Calculated properties

HSE06 + Boltzmann transport with a constant relaxation time run on Li₂Tl (space group Cmcm), r2SCAN structure, axes a < c < b (remark: the same calculation in r2SCAN missed its lab check on Hall coefficients for a constant mean free path) finished: initial slope dρ_H/dB of the ordinary Hall resistivity for B ∥ a at 295 K (negative if electron-like) = 1.58 ×10⁻¹⁰ m³/C, weak-field ordinary Hall coefficient at 295 K with the magnetic field along the b axis = 0.908 ×10⁻¹⁰ m³/C, low-field ordinary Hall coefficient R_H at 295 K for B ∥ c = 1.13 ×10⁻¹⁰ m³/C, ordinary ⟨R_H⟩ (295 K, B → 0, orientation average) = 1.21 ×10⁻¹⁰ m³/C
r2SCAN + Boltzmann transport with a constant mean free path run on Nb₃Si (space group I-4), r2SCAN structure (remark: this method missed its lab check; a component's sign depends on the scattering that is assumed; the bands' parts of the mean Hall coefficient nearly cancel, so unequal scattering could change even its sign) finished: initial slope dρ_H/dB of the ordinary Hall resistivity for B ∥ a at 295 K (negative if electron-like) = 1.17 ×10⁻¹⁰ m³/C, low-field ordinary Hall coefficient R_H at 295 K for B ∥ c = -1.93 ×10⁻¹⁰ m³/C, ordinary ⟨R_H⟩ (295 K, B → 0, orientation average) = 0.137 ×10⁻¹⁰ m³/C